Calculated properties

Sc2O3 (space group C2/m) was studied in r2SCAN, where its net spin moment equals 0.00 μ_B/atom.
Within r2SCAN, Ca4AcIr (space group I4/m) is found to have a net spin moment of 0.00 μ_B/atom.
Within PBEsol, Y2Cd14Ga3 (space group R-3m) is found to have a net spin moment of 0.00 μ_B/atom.
Within r2SCAN, YInN2 (space group R-3m) is found to have a net spin moment of 0.00 μ_B/atom.
Within r2SCAN, BaLa2ZnTe5 (space group I4/mcm) is found to have a net spin moment of 0.00 μ_B/atom.
Within r2SCAN, AlTaO4 (space group Cmmm) is found to have a net spin moment of 0.00 μ_B/atom.
IrSi3As3 (space group Cm) was studied in r2SCAN, where its net spin moment equals 0.00 μ_B/atom.
Li2AuTaTe4 (space group C2/m) was studied in r2SCAN, where its net spin moment equals 0.00 μ_B/atom.
Within PBEsol, CuNi5S4 (space group C2) is found to have a net spin moment of 0.00 μ_B/atom.
Within r2SCAN, Ra2BiO4 (space group I4/mmm) is found to have a net spin moment of 0.00 μ_B/atom.
Within r2SCAN+rVV10, anti-Ruddlesden-Popper Ba4Bi2O is found to have a net spin moment of 0.00 μ_B/atom.
MnNi2Pt (space group P4/mmm) was studied in r2SCAN, where its net spin moment equals 1.36 μ_B/atom.